## CuNb4C2S4 (P3m1, trigonal)
r²SCAN+rVV10 results
states at the Fermi level: 0.28 per eV per atom

## Sr3AcSb2N (Immm, orthorhombic)
hybrid DFT (HSE06) results
computed least direct gap: 1.08 eV
computed band gap with spin-orbit coupling: 0.92 eV
computed least direct gap with spin-orbit coupling: 1.05 eV

## HfFeRh4Zn2 (P4/mmm, tetragonal)
DFT (r2SCAN) results
unscreened plasma energy of free electrons: 3.38 eV
least unscreened plasma energy over polarisations: 2.87 eV
lowest plasmon: 14.05 eV
sunlight absorbed by an opaque piece: 44 %
daylight through a 10 nm film: 19 %
width of hyperbolic range: 0.00 eV

## RaCaGe (P4/nmm, tetragonal)
DFT (r2SCAN) results
electron mass (in the ab plane): 0.15 m_e
electron mass (along c): 1.4 m_e

## InSeF (C2/m)
r²SCAN+rVV10 results
energy above hull: 38 meV/atom
cohesive energy: 3.68 eV/atom
density: 5.58 g/cm³

## Fe2RuIr6 (P-1), 99Ru Mössbauer spectrum
DFT (r2SCAN) results
isomer shift against Ru metal (Ru): -0.18 mm/s
quadrupole coupling (Ru): 0.29 mm/s
field gradient Vzz (Ru): 3.80 ×10²¹ V/m²
field gradient's asymmetry (Ru): 0.82

## SrPd3In3 (P6_3/m, hexagonal)
DFT (r2SCAN) results
states at the Fermi level: 0.26 per eV per atom

## C2H9ClFeN3O3S (P-1)
r²SCAN+rVV10 results
electrons per atom (filled shells, N 2p): 3.2
band centre from the valence band top (filled shells, N 2p): -7.07 eV
electrons per atom (filled shells, H 1s): 0.5
band centre from the valence band top (filled shells, H 1s): -6.67 eV
electrons per atom (filled shells, S 3p): 4.1
band centre from the valence band top (filled shells, S 3p): -3.36 eV

## BaZnAm2O5 (I4/mcm, tetragonal)
DFT (r2SCAN) results
electron mass (in the ab plane): 3.0 m_e
electron mass (along c): 7.0 m_e

## Fe3Cr2Sn(PO4)6 (P1, triclinic)
r²SCAN+U results
field gradient Vzz (Sn): 3.84 ×10²¹ V/m²
field gradient's asymmetry (Sn): 0.48

## Zr4NbN4 (I4/m, tetragonal)
DFT (r2SCAN) results
absorption of a small sphere in water (400 to 700 nm): 18 μm²/μm³
absorption of a small sphere in water (700 to 1350 nm): 3.6 μm²/μm³

## Ba3La2PuTe6 (C2/m, monoclinic)
r²SCAN+rVV10 results
sizes of spin moments (with spin-orbit coupling, Pu): 5.21 μB
net spin moment (with spin-orbit coupling): 5.95 μB per formula unit

## ZrSe2IBr (P-1, triclinic)
r²SCAN+rVV10 shifted to the HSE06 gap results
computed onset above band gap: 0.14 eV
onset of direct absorption at 10 per μm: 3.01 eV
direct absorption at 589 nm: 1.6 per μm
efficiency of an ideal solar cell 0.5 μm thick by direct absorption: 19.6 %

## LiZnGe (P-6m2)
DFT (r2SCAN) results
mean Bader basin volume (Li): 3.6 Å³
mean Bader basin volume (Zn): 18.3 Å³
mean Bader basin volume (Ge): 26.3 Å³

## LaZrGa (P4/nmm)
DFT (r2SCAN) results
plasma frequency: 2.64 eV
rms Fermi velocity: 2.70 ×10⁵ m/s
resistivity times mean free path: 22.7 ×10⁻¹⁶ Ω m²
lowest plasma frequency: 1.91 eV
highest plasma frequency: 2.93 eV
resistivity times mean free path along best axis: 19.5 ×10⁻¹⁶ Ω m²

## Ba3MgNp2O9 (P-3m1, trigonal)
r²SCAN shifted to the HSE06 gap results
refractive index at long wavelengths: 2.04
electronic permittivity: 4.17
refractive index at 589 nm: 2.11
birefringence at long wavelengths: 0.044
birefringence at 589 nm: 0.086
onset of direct absorption at 1 per μm: 2.65 eV

## ordered Ba0.75Sr0.25Sn3 (Pmm2, orthorhombic)
DFT (r2SCAN) results
states at the Fermi level per eV per atom of its element (Ba 5d): 0.29
states at the Fermi level per eV per atom of its element (Sr 4d): 0.26
states at the Fermi level per eV per atom of its element (Sn 5s): 0.054
states at the Fermi level per eV per atom of its element (Sn 5p): 0.34

## Zr3Pt12Ga (P4/mmm, tetragonal)
DFT (r2SCAN) results
permittivity at 633 nm (ε1): 8.4
permittivity at 633 nm (ε2): 39

## BiGaAl2Se6 (C2/c)
r²SCAN+rVV10 results
nearest neighbours (Al–Se): 2.32 Å
nearest neighbours (Ga–Se): 2.42 Å
nearest neighbours (Bi–Se): 2.81 Å

## BaPdCuGa (R3m)
DFT (r2SCAN) results
shear modulus: 19.8 GPa
Young's modulus: 53.2 GPa
Poisson ratio: 0.35
density: 6.70 g/cm³
hydrostatic bulk modulus: 56.4 GPa
universal anisotropy index: 1.9

## SrMg4Si2 (P42/mnm)
DFT (r2SCAN) results
plasma frequency: 2.92 eV
rms Fermi velocity: 4.65 ×10⁵ m/s
resistivity times mean free path: 29.2 ×10⁻¹⁶ Ω m²
lowest plasma frequency: 2.60 eV
highest plasma frequency: 3.07 eV
resistivity times mean free path along best axis: 28.1 ×10⁻¹⁶ Ω m²

## Ra2Cu2AmNbO8 (P4/mmm)
hybrid DFT (HSE06) results
computed least direct gap: 1.64 eV

## CsCe2Br7 (Pnma, orthorhombic)
r²SCAN+U results
electrons per atom (filled shells, Cs 5p): 6.0
band centre from the valence band top (filled shells, Cs 5p): -7.60 eV
electrons per atom (filled shells, Ce 5d): 1.6
electrons per atom (filled shells, Ce 4f): 1.2
band centre from the valence band top (filled shells, Ce 4f): -0.23 eV
electrons per atom (filled shells, Br 4p): 5.4

## Sc3Sn (Pmmn, orthorhombic)
DFT (r2SCAN) results
electrons per atom (filled shells, Sc 3d): 1.9
band centre from the Fermi level (filled shells, Sc 3d): -1.16 eV
electrons per atom (filled shells, Sn 5s): 1.4
band centre from the Fermi level (filled shells, Sn 5s): -7.89 eV
electrons per atom (filled shells, Sn 5p): 3.4
band centre from the Fermi level (filled shells, Sn 5p): -2.66 eV